First-principles data

| Formula | System | Theory | Remark | Result |
|---|---|---|---|---|
| amorphous InGaZnO4 with a low mass density of 5.24 g cm⁻³ | Ga atom (neighbours O at 1.82, 1.82 and 1.83 Å; H at 1.63 Å; nearest metal Zn at 2.66 Å; 1.63 Å from the defect) at interstitial H (charge -1; as H on metal; nearest metals Ga at 1.6 Å, Zn at 1.7 Å, In at 3.3 Å, Ga at 3.4 Å and In at 3.4 Å) | LAK ΔSCF on r2SCAN geometries | not checked against measurements; a learned potential made the glass; usually not the lowest form at this charge; without the cell's charged background, about 0.2 eV higher per unit of positive charge | Ga 2p core-level binding energy shift relative to the Ga average in the defect-free film -0.05 eV |
| Al2O3-covered GaN(0001) | Ga atom (bonded to 4 N at 1.94 to 1.95 Å; 6.1 Å into the GaN from the interface at the Ga face (0001) of GaN) in a stack | r2SCAN ΔSCF on HSE06 geometries | atoms' shifts narrowly missed their lab check; one small model of the interface; the glass has partly ordered | Ga 2p binding energy shift relative to the average inside the GaN layer 0.00 eV |
| amorphous phase of In-Ga-Zn-O with 2:1:1 cation stoichiometry | Ga atom (neighbours O at 1.88, 1.89, 1.99 and 2.23 Å; H at 1.64 Å; nearest metal Zn at 2.93 Å; 1.64 Å from the defect) at an O vacancy holding one H (charge -1; as H on metal; the missing O was bonded to 1 In, 1 Ga and 1 Zn; nearest metals In at 2.2 Å, In at 2.6 Å, Ga at 3.3 Å, Zn at 3.6 Å and Ga at 3.8 Å) | LAK ΔSCF on r2SCAN geometries | not checked against measurements; a learned potential made the glass; it may ionize in a larger cell; metals trap two of the electrons, and in HSE06 such forms are almost never as stable as charge +1; includes a lasting rearrangement of the glass; without the cell's charged background, about 0.2 eV higher per unit of positive charge | Ga 2p core-level binding energy shift relative to the Ga average in the defect-free film -0.45 eV |
| amorphous phase of In-Ga-Zn-O with 1:4:1 cation stoichiometry | Ga atom (with a share of the trapped electrons; neighbours O at 1.91, 1.98, 2.00 and 2.13 Å; nearest metal Ga at 2.67 Å; 1.66 Å from the defect) at an O vacancy (charge 0; the missing O was bonded to 1 In and 2 Ga; nearest metals Ga at 1.3 Å, Ga at 1.7 Å, In at 2.5 Å, Ga at 3.1 Å and Ga at 3.4 Å) | HSE06 ΔSCF on r2SCAN geometries | not checked against measurements; a learned potential made the glass | Ga 2p core-level binding energy shift relative to the Ga average in the defect-free film -0.25 eV |